MACE-MPA-0 (machine-learned potential) run on W2Mo2Se6TeS, nanosheet finished: ΔE_mix vs. isostructural 2D WMoSe3Te and 2D WMoSe3S = -2.493 meV per atom